First-principles data

## NiIr$_2$Se$_4$ (Fd$\bar{3}$m)
DFT (r2SCAN) results
unscreened Drude plasma frequency ħω_p: 2.45 eV
first (lowest) plasmon energy: 21.44 eV
solar absorptivity of the opaque material: 54 %
daylight transmittance of a 10 nm film: 29 %
average interband dielectric loss factor ε″ over the 800–2500 nm band: 18

## Sc$_8$CP$_3$Se$_4$ (R$\bar{3}$m)
DFT (r2SCAN) results
reflectance dip wavelength: 390 nm
reflectivity at the dip: 30 %

## Fr$_3$NaCl$_4$ (Amm2)
r²SCAN+rVV10 shifted to the HSE06 gap results
E$_{onset}$ (direct absorption, α = 1/μm): 5.67 eV
computed E$_{onset}$ − E$_g$: 0.05 eV
E$_{onset}$ (direct absorption, α = 10/μm): 6.93 eV
absorption coefficient at 589 nm from direct transitions: 0.00 per μm
theoretical maximum power conversion efficiency of a 0.5 μm thick solar cell from direct absorption: 0.0 %

## ScCrO2Br2 (Pmm2)
hybrid DFT (HSE06) results
computed bandgap: 2.95 eV

## ScMg$_3$Rh$_3$ (Cmmm)
DFT (r2SCAN) results
Sc 3d PDOS at E$_F$ (states/eV/Sc atom): 0.32
Rh 4d PDOS at E$_F$ (states/eV/Rh atom): 0.28

## NaAcSe$_2$ (R$\bar{3}$m)
r²SCAN+rVV10 results
V$_{zz}$(Se): -0.46 ×10²¹ V/m²
asymmetry parameter of the electric field gradient at Se: 0.00

## AgFe$_2$GaTe$_4$ (I$\bar{4}$2m)
r²SCAN+rVV10 results
electron density-of-states effective mass: 1.2 m_0
effective density of states in the conduction band at 300 K: 3.2e+19 cm⁻³
energy offset of the next same-spin conduction band: 0.60 eV
valence-band hole effective mass: 1.3 m_0
valence band DOS mass: 3.5 m_0
N$_V$ (300 K): 1.6e+20 cm⁻³

## Mn$_3$Co$_4$Ga (I4/mmm)
DFT (r2SCAN) results
avg. Bader vol. (Mn): 10.4 Å3
avg. Bader vol. (Co): 12.1 Å3
avg. Bader vol. (Ga): 11.8 Å3